Simulation summary

When InAl3P3As (Cm, #8) is calculated with GW (G0W0 from r2SCAN), the theoretical band gap is 2.16 eV.